Computed values

stannite Cu2ZnSiTe4 (I-42m) by PBEsol (remark: without LO-TO splitting) -> highest phonon wavenumber at q = 0 (without LO–TO splitting) 346 cm^-1